First-principles data

[PET-OMAD-S (machine-learned potential)] (0001) β-silicon nitride surface, 4.4 Å slab: surface energy = 3.0 J/m²; vs expt.: Si3N4 (phase not stated): mean surface energy = 1.8 J/m² (clean powder surface)
[PBE] (111) Al2Ti surface (space group Fm-3m), 10.7 Å slab (remark: doubtful: the cells may differ in a second way, such as a distortion that only some of them made, so their differences needn't come from the stated change): surface energy = 0.6 J/m²
[LDA] (100) PdNiSi2 surface (space group P2_1), 13.5 Å slab: surface energy = 1.3 J/m²
[PBE] SrCdAlSi2 (space group P3m1), (11-20) surface, 4.3 Å film: surface energy = 0.7 J/m²
[PET-OMAD-S (machine-learned potential)] (10-10) wurtzite gallium(III) phosphide surface (space group P6_3mc), 13.5 Å slab: surface energy = 0.8 J/m²; vs expt.: GaP (zinc-blende, F-43m): surface energy = 1.9 J/m² ((110) face)
[PBEsol] NaMoSO (space group R3m), (11-20) surface, 7.6 Å film (remark: doubtful: the cells may differ in a second way, such as a distortion that only some of them made, so their differences needn't come from the stated change): surface energy = 0.2 J/m²
[SevenNet-0 (machine-learned potential)] NiCuAl2 (space group P4/mmm), (110) surface, 4.1 Å film: surface energy = 1.2 J/m²
[MACE-MPA-0 (machine-learned potential)] Si2N2O (disilicon dinitride oxide) (space group Cmc2_1), (010) face, 5.5 Å slab: surface energy = 1.9 J/m²
[PBE] (100) Zn2CdO3 surface (space group Cmc2_1), 5.1 Å slab: surface energy = 0.9 J/m²
[PBE] (001) θ-aluminum oxide surface, 11.0 Å slab: surface energy = 1.4 J/m²; vs expt.: Al2O3 (phase not stated): mean surface energy = 0.905 J/m² (face)
[PET-OMAD-S (machine-learned potential)] (010) CuIn2 surface (space group C2/m), 5.2 Å slab: surface energy = 0.7 J/m²
[PET-OMAD-S (machine-learned potential)] (10-10) wurtzite boron nitride surface, 6.6 Å slab: surface energy = 0.3 J/m²
[CHGNet 0.3.0 (machine-learned potential)] (101) ThCr2Si2-type Ba-122 surface, 11.4 Å slab: surface energy = 0.5 J/m²
[PW91] δ′-Ti2N (space group I41/amd), (001) surface, 8.8 Å film (remark: doubtful: it includes the strain energy of another functional's geometry): surface energy = 2.0 J/m²
[r2SCAN] (010) CdHg4Se4Te surface (space group Imm2), 9.0 Å slab (remark: doubtful: it includes the strain energy of another functional's geometry): surface energy = 0.2 J/m²
[PBE] TiVW2N2 (space group Imm2), (100) surface, 8.4 Å film: surface energy = 1.9 J/m²